Computed values

[MS1] Mo2ZrSi6 (C222): mean atomic volume = 14 Å³/atom
[r2SCAN] Ga7NSb6 (I-4m2): min. optical phonon freq. at Γ (imag. as negative) = -150.9 1/cm